the reaction RuF5* → RuF4* + F* on Ru(0001) precovered with 11.8 F per nm², 1.02 nm² cell / RPBE//rev-vdW-DF2 (remark: the barrier may be too high, as the path starts above the reactants' lowest state) / energy of the transition state relative to the gas-phase reactant 2.94 eV / energy of the transition state less that on the clean surface, both relative to the gas 5.50 eV
amorphous In-Ga-Zn oxide (In:Ga:Zn = 2:1:3), O atom (bonded to 2 In and 1 Ga; 1.56 Å from the defect) at interstitial H (charge -1; as a hydroxyl; nearest metals Zn at 2.3 Å, In at 2.5 Å, Zn at 2.6 Å, In at 2.8 Å and In at 2.8 Å) / HSE06 on r2SCAN geometries (remark: such values missed their lab check; a learned potential made the glass; it may ionize in a larger cell; metals trap two of the electrons, and in HSE06 such forms are almost never as stable as charge +1) / quadrupole coupling C_Q of ¹⁷O 2.61 MHz
α-cristobalite SiO2(101) surface with 4.9 single silanol groups/nm², reaction O-GaMe2* + Me2NNH2 → O-GaMe(NHNMe2)* + CH4 (co-reactant's ligand exchange; following O-H* + GaMe3 → O-GaMe2* + CH4; the grafted Ga is bonded to one O and one OH of the surface), periodic cell with a 1.63 nm² cross section / transition-state theory on RPBE//r2SCAN+rVV10 (remark: r2SCAN+rVV10 missed its lab check on barriers) / log10 of the rate constant of crossing the barrier in s⁻¹ (from the adsorbed state, 100 °C) -4.5 / log10 of the rate constant of crossing the barrier in s⁻¹ (from the adsorbed state, 200 °C) -1.1 / log10 of the rate constant of crossing the barrier in s⁻¹ (from the adsorbed state, 300 °C) 1.1 / log10 of the rate constant of crossing the barrier in s⁻¹ (from the adsorbed state, 400 °C) 2.7
indium vacancy near the interface between Al2O3 and As-terminated In0.5Ga0.5As(001), interface 2 (lower, As-terminated In0.5Ga0.5As (001) vs Al2O3), 5.4 Å into In0.5Ga0.5As, site with 4 As bonds / HSE (remark: one site in one model; one charge is only metastable; the defect moves or rebonds away from this site; this method missed its lab check) / transition level above valence band of In0.5Ga0.5As (+2/+1) -0.04 eV / transition level below conduction band of In0.5Ga0.5As (+2/+1) 0.56 eV / transition level above valence band of amorphous Al2O3 (+2/+1) 3.54 eV / transition level below conduction band of amorphous Al2O3 (+2/+1) 1.90 eV
(100)-oriented germanium (2×1 surface, 1 OH + 1 H on each dimer, all OH on one side of the dimer row), etch step (*Ge)2(*GeH)Ge(OH) + HF(g) + H2O(g) → (*Ge)(*GeH)GeF(OH) + *GeH + H2O(g) (HF breaking the Ge-Ge back bond, with H2O as the proton's relay), Ge site (starting bonds O 1.80, Ge 2.44, Ge 2.45, Ge 2.52 Å) whose 2.44 Å bond is broken, cell area 1.28 nm² / rev-vdW-DF2//r2SCAN+rVV10 (remark: not checked against measurements) / co-adsorption energy of both molecules before reaction (negative if bound) -1.54 eV / reaction energy (from the separated reactants to the separated products) -0.05 eV / reaction energy (from the separated reactants to the separated products, at the best site found) -0.11 eV / reaction energy (from the separated reactants to the adsorbed products, before desorption) -0.60 eV / desorption energy of the gaseous product 0.55 eV
B4 zinc(II) oxide, S atom occupying an O lattice site paired with a Cu atom occupying a Zn lattice site, charge +2, spin 1/2, about C1 symmetry, nucleus: Cu with 2 O at 1.82 Å, 1 S at 2.18 Å and 2 Zn at 2.59 to 2.72 Å, part of the defect and with the most spin / PBEsol on HSE06 geometries / net spin on the atom (in its Voronoi cell) 0.373 electrons
amorphous oxide of Ga and Zn in the atomic ratio 2:1, O atom (bonded to 2 Ga and 1 Zn; 3.00 Å from the defect) at an O vacancy (charge 0; the missing O was bonded to 3 Ga; nearest metals Ga at 1.4 Å, Ga at 2.2 Å, Ga at 2.8 Å, Zn at 3.3 Å and Ga at 3.3 Å) / r²SCAN (remark: not checked against measurements; a learned potential made the glass; with the core hole its sign may differ) / initial-state O 1s binding-energy shift (relative to its element's mean in the defect-free film) -0.06 eV / initial-state O 1s binding-energy shift (relative to the same atom without the defect) -0.21 eV
diffusion of the Si self-interstitial along the (114)[1-10] symmetric tilt grain boundary in C11b MoSi2 / RPBE (remark: not checked against measurements) / migration barrier in the easiest direction minus the bulk's, plus the segregation energy -3.17 eV
β-Si3N4(0001) surface with 6.0 NH2/nm² and 6.0 NH/nm², reaction N-H* + N-Ga(NH2)2* → (N)2Ga(NH2)* + NH3 (condensation; following N-H* + GaMe3 → N-GaMe2* + CH4 and then N-GaMe2* + NH3 → N-GaMe(NH2)* + CH4 and then N-GaMe(NH2)* + NH3 → N-Ga(NH2)2* + CH4; the grafted Ga is bonded to one N and one NH2 of the surface), periodic cell with a 1.50 nm² cross section / r2SCAN+rVV10 (remark: the saddle covers only part of the step; so low a frequency is only rough) / lower bound on the transition state's imaginary frequency 165 cm-1
amorphous oxide of In and Zn in the atomic ratio 2:1, O atom (bonded to 4 In; 3.42 Å from the defect) at interstitial H (charge -1; as a hydroxyl; nearest metals In at 2.4 Å, In at 2.7 Å, In at 2.7 Å, In at 2.8 Å and Zn at 2.8 Å) / HSE06 on r2SCAN geometries (remark: such values missed their lab check; a learned potential made the glass; the structure isn't a minimum in HSE06; it may ionize in a larger cell; metals trap two of the electrons, and in HSE06 such forms are almost never as stable as charge +1) / quadrupole coupling C_Q of ¹⁷O 3.38 MHz
low-density non-crystalline InGaZnO4 (mass density 4.75 g/cm³), O atom (bonded to 2 Ga and 1 Zn; to 2 Ga and 2 Zn without the defect; 3.39 Å from the defect) at two interstitial H from a split H2 (charge 0; as one H on metal and a hydroxyl; the metals nearest to either H are Zn at 1.6 Å, Ga at 2.5 Å, Zn at 2.5 Å, Ga at 3.2 Å and In at 3.7 Å) / r²SCAN (remark: not checked against measurements; a learned potential made the glass; with the core hole its sign may differ) / initial-state O 1s binding-energy shift (relative to its element's mean in the defect-free film) 0.15 eV / initial-state O 1s binding-energy shift (relative to the same atom without the defect) 0.24 eV
gaseous Fe(allyl)2, name: bis(allyl)iron / CCSD(T)//ωB97X-D3(BJ) (remark: not checked against measurements; a ground state's spin is unsure) / adiabatic electron affinity 0.31 eV / anion vertical detachment energy 1.41 eV